{"compound": "LaTi2In3", "space_group": "#123", "method": "HSE06 hybrid DFT", "electronic DOS in a window of about ±0.2 eV centered on the Fermi energy [states/eV per atom]": 0.533, "spin polarization near EF [%]": -3.26, "maximum spin magnetic moment on a single atom [μ_B]": 1.464}
{"compound": "Ag2CdZrS4", "space_group": "I-42m", "system": "-1.5% biaxial strain in the (100) plane, other dimensions held", "method": "HSE06 hybrid DFT", "wavenumber of the lowest-lying optical phonon at the Brillouin zone centre (negative if imaginary) [cm^-1]": 37.33}
{"compound": "MnCuGa", "space_group": "P63/mmc", "system": "+1.6% biaxial strain in the (11-20) plane", "method": "r2SCAN meta-GGA", "εzz (z normal to the (11-20) plane) [%]": -0.930}
{"compound": "Mg2ZrTi", "space_group": "#99", "method": "HSE06 hybrid DFT", "calculated band gap Eg [eV]": 0.0}
{"compound": "Ca6HfS8", "space_group": "#225", "method": "r2SCAN meta-GGA", "effective mass of electrons [mₑ]": 0.57}
{"compound": "L10 MnPd", "system": "-0.75% [110] uniaxial strain", "method": "HSE06 hybrid DFT", "electronic DOS in a window of about ±0.4 eV centered on the Fermi energy [states/eV per atom]": 0.318, "maximum phonon frequency at Γ (simulation cell) [cm^-1]": 208.8, "maximum spin magnetic moment on a single atom [μ_B]": 4.521, "strain energy [meV/atom]": 0.395, "uniaxial stress (+ tensile, − compressive) [GPa]": -1.164, "measured": "unstrained MnPd (CuAuI type, P4/mmm): ordered moment = 4.4 μB (for Mn, 298 K, neutron diffraction)"}
{"compound": "Rb2NaInI4", "space_group": "#10", "method": "DFT (PBEsol)", "effective mass of electrons [mₑ]": 0.49}
{"compound": "rhombohedral aluminum carbide", "system": "ε = -4.5% along [1-100], all other strain components zero", "method": "DD-r²SCANH", "calculated min. direct gap [eV]": 3.058}
{"compound": "YZrAl6", "space_group": "P-6m2", "method": "HISS+SOC", "calculated band gap Eg [eV]": 0.0}
{"compound": "RhPd5", "space_group": "#123", "system": "ε_biax = -1% in the (100) plane", "method": "DFT (PBEsol)", "electronic DOS in a window of about ±0.2 eV centered on the Fermi energy [states/eV per atom]": 1.980, "strain energy [meV/atom]": 2.803, "⟨σ∥⟩ (tension positive) [GPa]": -3.150}
{"compound": "RbPSSe2", "space_group": "#71", "method": "DFT (PBEsol)", "volume per atom [Å³/atom]": 29}
{"compound": "Sc6CoNi3Zn2", "space_group": "#107", "method": "r2SCAN meta-GGA", "remark": "doubtful: the cells may be in different spin or electronic states, so their differences needn't come from the stated change", "electronic DOS in a window of about ±0.4 eV centered on the Fermi energy [states/eV per atom]": 0.636, "maximum phonon frequency at Γ (simulation cell) [cm^-1]": 274.4, "mixing energy relative to Sc3Co2Zn and Sc3Ni2Zn in the P4/mmm structure [meV/atom]": 19.07}